{"compound": "BaCoO₂", "space_group": "P3₁21", "method": "a test of r²SCAN+U's magnetic order (no splitting calculated)", "average altermagnetic spin splitting (HSE06) [eV]": 0.000}
{"compound": "YAuZn₄", "space_group": "P6̄m2", "method": "r2SCAN meta-GGA", "compression modulus [GPa]": 102}
{"compound": "ScPtAl₂", "space_group": "P4/mmm", "method": "r2SCAN meta-GGA", "remark": "the magnetic order is undecided", "largest atom-resolved magnetic moment [μ_B]": 0.33, "magnetic polarization J [T]": 0.00, "abs(P(EF)) [%]": 0.00, "energy advantage of parallel spin alignment over the best alternative arrangement [meV per magnetic atom]": -1.3}
{"compound": "FeSbTe", "space_group": "P2₁/c", "method": "r2SCAN meta-GGA", "net magnetic moment μ [μ_B/atom]": 0.00}